With HSE06 ΔSCF on r2SCAN+rVV10 geometries, we obtain for a C atom (in C7H17HfN2O2; bonded to 3 H and N; one of 2 alike) of the adsorbed product of the step O-Hf(NEtMe)3* + HCOOH → O-Hf(NEtMe)2(O2CH)* + HNEtMe (earlier: Hf(NEtMe)4 binds at O-H and loses NEtMe as HNEtMe) on SiO$_2$(101) (α-cristobalite, single SiOH: 4.9 nm⁻²) (coverage = 0.61/nm2) (remark: its lab check passed, but had no case like this; the product may have lower forms) a core-level C 1s binding energy (from the vacuum level of the adsorbate-free surface, calibrated to one measured line) of 290.83 eV.